DFT results

SiSeS (Ima2); derived from diffusion Monte Carlo on cohesion (with LDA's fixed nodes) and from the RPA on formation and cohesion (on r2SCAN's orbitals); RPA underestimation of the cohesive energy: 0.21 eV/atom
orthorhombic BeSiN2 (Pna21); derived from diffusion Monte Carlo on cohesion (with LDA's fixed nodes) and from the RPA on formation and cohesion (on r2SCAN's orbitals); RPA underestimation of the cohesive energy: 0.20 eV/atom
ordered Sr0.5Ca0.5F2 (I41/amd); derived from diffusion Monte Carlo on cohesion (with LDA's fixed nodes) and from the RPA on formation and cohesion (on r2SCAN's orbitals); RPA underestimation of the cohesive energy: 0.20 eV/atom
Al2Si2O7 (C2/c); derived from diffusion Monte Carlo on cohesion (with LDA's fixed nodes) and from the RPA on formation and cohesion (on r2SCAN's orbitals); RPA underestimation of the cohesive energy: 0.32 eV/atom
SrCaSi (Pnma); derived from diffusion Monte Carlo on cohesion (with LDA's fixed nodes) and from the RPA on formation and cohesion (on r2SCAN's orbitals); RPA underestimation of the cohesive energy: 0.20 eV/atom
ordered MgTe0.75Se0.25 (Pm-3m); derived from diffusion Monte Carlo on cohesion (with LDA's fixed nodes) and from the RPA on formation and cohesion (on r2SCAN's orbitals); RPA underestimation of the cohesive energy: 0.17 eV/atom
protoenstatite (MgSiO3); derived from diffusion Monte Carlo on cohesion (with LDA's fixed nodes) and from the RPA on formation and cohesion (on r2SCAN's orbitals); RPA underestimation of the cohesive energy: 0.30 eV/atom
Li2CN2 (I4/mmm); derived from diffusion Monte Carlo on cohesion (with LDA's fixed nodes) and from the RPA on formation and cohesion (on r2SCAN's orbitals); RPA underestimation of the cohesive energy: 0.23 eV/atom
γ-P3N5 (Imm2); derived from diffusion Monte Carlo on cohesion (with LDA's fixed nodes) and from the RPA on formation and cohesion (on r2SCAN's orbitals); RPA underestimation of the cohesive energy: 0.15 eV/atom
Ca4P2O (I4/mmm); derived from diffusion Monte Carlo on cohesion (with LDA's fixed nodes) and from the RPA on formation and cohesion (on r2SCAN's orbitals); RPA underestimation of the cohesive energy: 0.25 eV/atom
ordered Sr0.5Ca0.5P (P-62m); derived from diffusion Monte Carlo on cohesion (with LDA's fixed nodes) and from the RPA on formation and cohesion (on r2SCAN's orbitals); RPA underestimation of the cohesive energy: 0.06 eV/atom
cubic antiperovskite Mg3PN; derived from diffusion Monte Carlo on cohesion (with LDA's fixed nodes) and from the RPA on formation and cohesion (on r2SCAN's orbitals); RPA underestimation of the cohesive energy: 0.09 eV/atom
Sr2(O2)F2 (C2/m); derived from diffusion Monte Carlo on cohesion (with LDA's fixed nodes) and from the RPA on formation and cohesion (on r2SCAN's orbitals); RPA underestimation of the cohesive energy: 0.18 eV/atom
rock-salt CaO (Fm-3m); derived from diffusion Monte Carlo on cohesion (with LDA's fixed nodes) and from the RPA on formation and cohesion (on r2SCAN's orbitals); RPA underestimation of the cohesive energy: 0.25 eV/atom
white P (P-1); derived from diffusion Monte Carlo on cohesion (with LDA's fixed nodes) and from the RPA on formation and cohesion (on r2SCAN's orbitals); RPA underestimation of the cohesive energy: 0.03 eV/atom
Sr2OTe (P4/nmm); derived from diffusion Monte Carlo on cohesion (with LDA's fixed nodes) and from the RPA on formation and cohesion (on r2SCAN's orbitals); RPA underestimation of the cohesive energy: 0.19 eV/atom